| compound | symmetry | case | theory | cleavage energy [J m-2] |
|---|---|---|---|---|
| 2H-tin(IV) sulfide | - | 2D sheet, thickness of 2 layers | MACE-MPA-0+D3(BJ) (machine-learned potential) | 0.33 |
| GaTe (gallium(II) telluride) | No. 160 | 2D sheet, thickness 1 layer | PBE+D3(BJ) | 0.31 |
| VCr2Se2Te4 | C2/m | sheet, 1 layer | rVV10 | 0.49 |
| GaS (gallium(II) sulfide) | No. 187 | 2D sheet, thickness 1 layer | PET-MAD-S 1.6+D3(BJ) (machine-learned potential) | 0.30 |
| matlockite-type bismuthyl iodide | - | 2D sheet, thickness 1 layer | revPBE+D3(BJ) | 0.51 |
| Pt4Tl2Bi3I3 | No. 8 | 2D sheet, thickness 1 layer | PBE+D3(BJ) | 0.56 |
| Mo2S3Se | No. 12 | 2D sheet, thickness of 3 layers | DFT-LDA | 0.32 |
| Sc2Ge2S5 | No. 164 | 2D sheet, thickness 1 layer | rev-vdW-DF2 | 0.29 |